DFT results

## fluorinated α-Al2O3(1-102), with 8.2 terminal F and 8.2 bridging F per nm², etch step *AlF3 + HCl(g) → *AlF3-Cl + H (on 1 O) (HCl splitting its H-Cl bond), simulation box with 1.22 nm² in-plane area
r2SCAN+rVV10 results
remark: the surface is metastable, as it has a lower form
ZPE correction to the reactant adsorption energy: 0.05 eV